Compound & Space group & System & Theory & Remark & Result & lab value \\
\hline
LiRu$_2$Si & Fm$\bar{3}$m & (311) surface plane & r²SCAN & - & surface energy 1.9 J/m2 & - \\
KCu$_4$As$_2$ & R$\bar{3}$m & - & r2SCAN, from the Fermi surface & - & mean plasma frequency in r2SCAN 3.95 eV & - \\
Rb$_2$Mn$_3$Te$_4$ & Ibam & - & r²SCAN & - & magnetic moment 0.0 μB/atom & - \\
Mo3Te4 & R-3 & - & r²SCAN & - & width of the hyperbolic range of photon energy 0.00 eV; chroma C* 6; lightness L* 68.3; redness a* 4; yellowness b* -4; least plasma energy over polarisations 0.65 eV & - \\
Mn3O4 & I41/amd & temperature: 300 & Boltzmann equation in the hybrid HSE06 & without scattering by spins & mean lattice thermal conductivity at 300 K by the Boltzmann equation in HSE06 12.98 W/(m K); lattice thermal conductivity in its worst direction at 300 K by the Boltzmann equation in HSE06 7.91 W/(m K); ratio of the best direction's lattice thermal conductivity to the worst's at 300 K by the Boltzmann equation in HSE06 1.96 & thermal conductivity = 7.23 W/(m K) (ceramic, 310.9 K, bulk density 4.21 g/cm3) \\
ordered ZrSn$_{0.5}$Ge$_{1.5}$ & Pmma & - & Ziman's formula (on r2SCAN's electron-phonon coupling, with PBEsol's spin-orbit correction) & - & rise of the phonon-limited resistivity with temperature at 300 K in r2SCAN, with any correction for spin-orbit coupling 0.365 % per K & - \\
orthorhombic LaScO$_3$ & Pnma & - & r2SCANh & - & electronic permittivity 4.39; lowest optical vibration at Γ 93 cm⁻¹; highest vibration at Γ, with the longitudinal shift 679 cm⁻¹ & - \\
CsGdCoO$_3$ & Cmcm & - & r2SCAN+U & - & calculated least direct gap 1.60 eV & - \\
Ca2PdCu & P21/m & - & r²SCAN & - & formation energy -0.4 eV/atom & - \\
Cu2InGaTeS3 & P1 & - & derived from AMSET without the carriers' screening of phonons (r2SCAN's bands fitted to HSE06's, with spin-orbit coupling), and from the phonons' Boltzmann equation (r2SCAN) & - & peak figure of merit with holes at 600 K for the lattice scaled from 300 K 0.341 & - \\
Zr4BN3 & R-3m & - & r²SCAN & - & formation energy -1.6 eV/atom & - \\
Th(TeO$_3$)$_2$ & P2$_1$/c & - & r2SCAN, from the elastic constants & - & longitudinal sound speed of a polycrystal 3.49 km/s; shear sound speed of a polycrystal 2.00 km/s; Debye temperature from the elastic constants 256 K & - \\
CaZrGeO$_5$ & P$\bar{1}$ & - & an independent-particle absorption spectrum (r2SCAN, shifted to HSE06's gap) & - & calculated height of the onset of absorption above the band gap 0.22 eV; birefringence at 589 nm 0.083; refractive index at 589 nm 1.88 & - \\
LiZnInF$_6$ & P321 & - & r²SCAN & - & density 4.74 g/cm³; energy above competing phases 28 meV/atom; cohesive energy 4.00 eV/atom & - \\
Pt$_2$InTe$_3$ & P$\bar{3}$m1 & - & r2SCAN+rVV10 & - & volume 25 Å³/atom & - \\
ThFe$_2$Si$_2$ & I4/mmm & - & r2SCAN+rVV10, from the optical spectrum & - & plasma energy of the free electrons 2.03 eV & - \\